LiSrBO3 in P21/c (on the r2SCAN structure) was studied in HSE06 with spin-orbit coupling, where its calculated smallest direct gap equals 6.49 eV.